transition-state theory on HSE06-D3(BJ)//r2SCAN+rVV10 (no better than guessing on published processes) run on Cu2O(100) with 5.6 bridging OH per nm² (a model of copper's native oxide) versus amorphous SiO2 with 4.1 OH per nm², initial uptake of tricarbonyl(trimethylenemethane)ruthenium after the inhibitor butanethiol (100 Pa; a full layer wherever it stays), precursor at 10 Pa (remark: r2SCAN+rVV10 missed its lab check on sticking probabilities; first steps on ideal surfaces, not a film's selectivity; one patch of a glass that a learned potential made; the limits are for a further step that takes 1 s or no time; the reference surface relaxed to a lower form; the slab has a lower form; this approach missed its lab check on selectivity; uptake on oxidised Cu may be too low) finished: lower bound on log₁₀(r_Cu,ox/r_SiO2) for oxidized Cu at 250 °C = -55.9, lower bound on log₁₀(r_Cu,ox/r_SiO2) for oxidized Cu at 350 °C = -46.8, upper limit of log10 of the uptake rate on oxidised Cu over that on SiO2 at 250 °C = -53.6, upper limit of log10 of the uptake rate on oxidised Cu over that on SiO2 at 350 °C = -42.8